Formula & Symmetry & Case & Functional & avg. screening shift (Zr 3d5/2) [eV] \\
\hline
tetragonal LaZrRh & P4/nmm & element: Zr & r2SCAN meta-GGA & 0.09 \\
orthorhombic Zr$_3$N$_4$ & Pnma & element: Zr & r2SCAN meta-GGA & 1.32 \\